DFT results

Q: What does r2SCAN with HSE06 band edges give for a Ca antisite on the Ag site in calcium silver bismuth sulfide Ca2AgBiS4 [Fmm2, orthorhombic] (at the defect's most favorable μ limit)?
A: The formation energy with the Fermi level at midgap is -0.09 eV.

Task: estimate the r2SCAN with HSE06 band edges result for a Ge self-interstitial in phenacite-type trigermanium tetranitride (remark: further charges may be stable).
Answer: zero-phonon line (ZPL) for hole capture at q = +1 2.27 eV, dFC (hole capture, initial charge state +1) 0.65 eV, mean phonon energy Eph for capture of a hole by the +1 charge state 55 meV, Huang–Rhys factor S (lower bound, hole capture, q = +1) 11.8, classical barrier height Eb for nonradiative h⁺ capture at q = +1 1.00 eV and photoluminescence peak energy for radiative recombination of a valence-band hole with the defect in charge state +1 1.61 eV

Task: estimate the r2SCAN with HSE06 band edges result for a substitutional Fe impurity at the Sb site in LaPdSbO6 [P312, trigonal].
Answer: no. of unpaired electrons for defect charge +1 4, no. of unpaired electrons for defect charge 0 3 and no. of unpaired electrons for defect charge -2 5

Q: What does r²SCAN give for the (110) facet of cerium(III) nitride (CeN) [Fm-3m, cubic] (terminated by a half layer of CeN over CeN)?
A: The E_vac − EF is 1.90 eV.